DFT results

B1 LuN, (001) facet, t_film = 14.1 Å | TPSS | electron affinity (EA) 3.1 eV
cubic Mg2Sn, (111) facet, t_film = 3.9 Å | DFT (r2SCAN) | electron affinity (EA) 3.1 eV